First-principles data

Crystal & Space group & Method & Shear modulus [GPa] & Young's modulus [GPa] & Poisson ratio & Density [g/cm³] & Hydrostatic bulk modulus [GPa] & Universal anisotropy index \\
\hline
ZnMnAl4Se8 & P-4 & r2SCAN+rVV10 & 24.8 & 62.7 & 0.27 & 4.22 & 44.3 & 0.98 \\